DFT results

crystal & symmetry & method & total EPC strength \\
\hline
tetragonal Pd2AgH2 & I4/mmm & linear response in PBEsol & 0.53 \\
cubic BeAl3 & Pm-3m & linear response in r2SCAN & 0.60 \\
tetragonal Zr2Be & I4/mcm & linear response in PBEsol & 0.87 \\
hexagonal Hf3Rh3Ge2Si & P-62m & linear response in r2SCAN & 0.88 \\
cubic MgZr2Re & Fm-3m & linear response in PBEsol & 0.36 \\
tetragonal CaYH4 & P4/mmm & linear response in PBEsol & 0.24 \\
CrB-type ThPt & - & linear response in PBEsol & 0.36 \\
L12 Mg3In & Pm-3m & linear response in PBEsol & 0.37 \\
tetragonal Th2Ni2SnBi & P-4m2 & linear response in PBEsol & 0.43 \\
orthorhombic SrAu & Cmcm & linear response in PBEsol & 0.25 \\
tetragonal TaRuRh2 & P4/mmm & linear response in PBEsol & 0.41 \\
Li2AgCd & Fm-3m & linear response in r2SCAN & 0.55 \\
Mg2Ir3Ge & P63/mmc & linear response in PBEsol & 1.53 \\
CoAlSi & F-43m & linear response in PBEsol & 0.62 \\
Li4GaGe3 & P4/mmm & linear response in PBEsol & 0.62 \\
hexagonal LaPdP & P63/mmc & linear response in PBEsol & 0.19 \\
orthorhombic LuTe3 & Cmcm & linear response in PBEsol & 0.35 \\
rhombohedral Zr2ReTc3 & R-3m & linear response in r2SCAN & 1.73 \\
Sr2Cu2Ga & R-3m & linear response in PBEsol & 0.33 \\
CsCl-type YTl & - & linear response in PBEsol & 0.30 \\
tetragonal SrPtSi3 & I4mm & linear response in PBEsol & 0.44 \\
tetragonal CaAlSiH & P4/nmm & linear response in PBEsol & 0.17 \\
tetragonal YPdSi3 & I4mm & linear response in PBEsol & 0.70 \\
Zr2Nb3Se & P4/nmm & linear response in PBEsol & 1.03 \\
YNb4TcRu4 & P4/m & linear response in r2SCAN & 0.75 \\
Hf6CoIn2 & P-62m & linear response in PBEsol & 0.88 \\
cubic LiRhBeAl & F-43m & linear response in PBEsol & 0.50 \\
tetragonal Zr2NbCuZn2 & P4/mmm & linear response in PBEsol & 0.62 \\
tetragonal Th2Ag & I4/mcm & linear response in PBEsol & 0.78 \\
cubic SrRhH3 & Pm-3m & linear response in r2SCAN & 0.22 \\
cubic ordered LiMg0.5Zn0.5 & Fm-3m & linear response in PBEsol & 0.50 \\
hexagonal ZrBeB & P-6m2 & linear response in PBEsol & 0.39 \\